Simulation summary

1. Mo3S3Br (R-3), (10-11) surface: r2SCAN adsorption energy of whole H2O in r2SCAN -0.90 eV
2. FeAl2B2 (P4/mbm), (201) surface: r2SCAN adsorption energy of whole H2O in r2SCAN -0.44 eV
3. Ba$_{4}$Sn$_{2}$RuO$_{10}$(001) (I4/mmm, no. 139): r2SCAN adsorption energy of whole H2O in r2SCAN -0.81 eV
4. WNi5Cu3 (Pmmn), (001) surface: r2SCAN adsorption energy of whole H2O in r2SCAN -0.52 eV
5. MgPd$_{3}$TlSb(0001) (P3m1, no. 156): r2SCAN adsorption energy of whole H2O in r2SCAN -0.21 eV
6. Ru$_{4}$Zn$_{2}$SnGe(112) (P4/mmm, no. 123): r2SCAN adsorption energy of whole H2O in r2SCAN -0.46 eV
7. Chevrel-phase Mo$_{3}$S$_{4}$(10$\bar{1}$1): r2SCAN adsorption energy of whole H2O in r2SCAN -0.97 eV
8. Ir$_{3}$Si(010) (Cmcm, no. 63): r2SCAN adsorption energy of whole H2O in r2SCAN -0.39 eV
9. Co$_{10}$Ge$_{3}$Si$_{7}$(001) (P2$_{1}$, no. 4): r2SCAN adsorption energy of whole H2O in r2SCAN -0.21 eV
10. Ni$_{9}$Pt$_{7}$(0001) (R$\bar{3}$m, no. 166): r2SCAN adsorption energy of whole H2O in r2SCAN -0.57 eV
11. Co3RuPd2 (R3m), (0001) surface: r2SCAN adsorption energy of whole H2O in r2SCAN -0.28 eV
12. LiMgMnIn12Ga2As16 (Fmm2), (111) surface: r2SCAN adsorption energy of whole H2O in r2SCAN -1.14 eV
13. In$_{31}$Bi$_{29}$O(001) (Cm, no. 8): r2SCAN adsorption energy of whole H2O in r2SCAN -0.38 eV
14. Zn$_{8}$FeGa$_{3}$O$_{9}$N$_{3}$(010) (P1, no. 1): r2SCAN adsorption energy of whole H2O in r2SCAN -1.21 eV
15. Ta$_{2}$OsAu(001) (P4/nmm, no. 129): r2SCAN adsorption energy of whole H2O in r2SCAN -0.24 eV
16. NbRh$_{5}$Se(001) (P4/mmm, no. 123): r2SCAN adsorption energy of whole H2O in r2SCAN -0.35 eV
17. Pd$_{6}$HgAl(111) (Fm$\bar{3}$m, no. 225): r2SCAN adsorption energy of whole H2O in r2SCAN -0.38 eV
18. trititanium tetranitride(0001) (P$\bar{3}$m1, no. 164): r2SCAN adsorption energy of whole H2O in r2SCAN -0.13 eV
19. Rh2Ir3 (I4/mmm), (105) surface: r2SCAN adsorption energy of whole H2O in r2SCAN -0.43 eV
20. Mn2Ir3Pd2 (I4/mmm), (001) surface: r2SCAN adsorption energy of whole H2O in r2SCAN -0.31 eV
21. WRu (P-3m1), (0001) surface: r2SCAN adsorption energy of whole H2O in r2SCAN -0.41 eV
22. MgTi2N (P-3m1), (0001) surface: r2SCAN adsorption energy of whole H2O in r2SCAN -0.39 eV
23. Tl13Sb5O2 (P2/c), (010) surface: r2SCAN adsorption energy of whole H2O in r2SCAN -0.23 eV
24. Nb$_{2}$CBi(0001) (P$\bar{3}$m1, no. 164): r2SCAN adsorption energy of whole H2O in r2SCAN -0.10 eV
25. Ni$_{13}$Pt$_{11}$(103) (I4/mmm, no. 139): r2SCAN adsorption energy of whole H2O in r2SCAN -0.57 eV
26. Ta$_{8}$Zn$_{3}$(001) (C2/m, no. 12): r2SCAN adsorption energy of whole H2O in r2SCAN -0.41 eV
27. heazlewoodite (nickel subsulphide), (10$\bar{1}$1) surface plane: r2SCAN adsorption energy of whole H2O in r2SCAN -0.60 eV
28. Na$_{2}$PdPtCuAg(100) (P$\bar{1}$, no. 2): r2SCAN adsorption energy of whole H2O in r2SCAN -0.65 eV
29. In$_{4}$SnBi$_{4}$(301) (I4/m, no. 87): r2SCAN adsorption energy of whole H2O in r2SCAN -0.16 eV
30. TiGeSe$_{3}$(111) (Fddd, no. 70): r2SCAN adsorption energy of whole H2O in r2SCAN -0.66 eV
31. CoNi9 (P21), (001) surface: r2SCAN adsorption energy of whole H2O in r2SCAN -0.53 eV
32. Sc$_{6}$Rh$_{8}$Pb$_{3}$(0001) (P$\bar{3}$m1, no. 164): r2SCAN adsorption energy of whole H2O in r2SCAN -0.19 eV